DFT results

According to HSE06, Si-site Pt in 4H-SiC (P63mc) (4H polytype, charge -2, spin 1, on the hexagonal site of Si, about C3v symmetry, nucleus: Si with 4 C at 1.80 to 1.90 Å, 3.1 Å from the atom with the most spin, mean of 3 alike) (remark: the ground state is unsure; the isotropic part lacks core polarization) has a smallest-magnitude principal value of the ²⁹Si hyperfine tensor of -10.8 MHz, a ²⁹Si A-tensor principal component of second-largest magnitude of -10.9 MHz and a largest-magnitude principal component of A(²⁹Si) of -12.9 MHz.

At the HSE06 level, Se at a substitutional site neighboring Bi at a substitutional site in diamond cubic Si (Fd-3m) (charge 0, spin 1/2, about C3v symmetry, nucleus: Si with 4 Si at 2.34 to 2.36 Å, 5.79 Å from the atom with the most spin, mean of 3 alike) (remark: probably depends on the cell's size; the isotropic part lacks core polarization) shows a smallest-magnitude principal value of the ²⁹Si hyperfine tensor of -18.6 MHz, a ²⁹Si A-tensor principal component of second-largest magnitude of -18.8 MHz and a largest-magnitude principal component of A(²⁹Si) of -20.1 MHz.

At the HSE06 level, the Ag interstitial in beta-Si3N4 (charge -2, spin 1/2, about Cs symmetry, nucleus: Si with 4 N at 1.67 to 1.74 Å, 5.55 Å from the atom with the most spin) (remark: this charge is never the stable one; the isotropic part lacks core polarization) shows a smallest-magnitude principal value of the ²⁹Si hyperfine tensor of -12.4 MHz, a ²⁹Si A-tensor principal component of second-largest magnitude of -12.5 MHz and a largest-magnitude principal component of A(²⁹Si) of -14.9 MHz.

According to HSE06, Si-site Au in zinc-blende Si0.5Ge0.5 (F-43m) (an ordered alloy, charge +1, spin 1, about C1 symmetry, nucleus: Si with 4 Ge at 2.38 to 2.41 Å, 3.96 Å from the atom with the most spin, mean of 2 alike) (remark: the ground state is unsure; the isotropic part lacks core polarization) has a smallest-magnitude principal value of the ²⁹Si hyperfine tensor of -2.42 MHz, a ²⁹Si A-tensor principal component of second-largest magnitude of -2.82 MHz and a largest-magnitude principal component of A(²⁹Si) of -9.22 MHz.

According to HSE06, N on O's site next to O on N's site in Si2N2O (Cmc21) (charge -1, spin 1/2, about C1 symmetry, nucleus: Si with 1 O at 1.61 Å and 2 N at 1.75 Å, with the most spin) (remark: this charge is never the stable one; the isotropic part lacks core polarization) has a smallest-magnitude principal value of the ²⁹Si hyperfine tensor of -895 MHz, a ²⁹Si A-tensor principal component of second-largest magnitude of -896 MHz and a largest-magnitude principal component of A(²⁹Si) of -1075 MHz.